Computed values

Calculations on an ordered monolayer of the aminosilane C8H21NSi (O-H* + R-SiMe2(NMe2) → O-SiMe2R* + HNMe2, R = butyl) on hydroxylated α-Al2O3(1-102), with 4.1 terminal OH and 4.1 bridging OH per nm² with optB88-vdW on rev-vdW-DF2 geometries (remark: this kind of calculation missed its lab check) yield a surface density that minimises the energy per molecule, of the two values 2.05 and 2.74 of 2.05 molecules/nm².